The (010) surface plane of orthorhombic GeSc$_{2}$SeTe$_{3}$ in Imm2 (t$_{film}$ = 11.6 Å) was studied in HSE06, where its IP equals 4.9 eV. A neutral Ir vacancy (site 2 of 2) in monoclinic Ir$_{2}$PtNiSi$_{4}$ in Pm (32-atom host supercell) was studied in PBE, where its DOS within ~0.4 eV of E$_{F}$ equals 0.261 states/eV per atom. Within PET-OMAD-S (machine-learned potential), orthorhombic Ti$_{3}$CN$_{2}$ in Immm is found to have a polycrystalline shear wave velocity of 5.866 km s⁻¹ and a Debye temperature from elastic constants of 914.0 K. Within PBEsol, the (11-20) surface plane of hexagonal TiMoN$_{2}$ in P-6m2 (t$_{film}$ = 7.0 Å) is found to have a vacuum work function of 3.5 eV.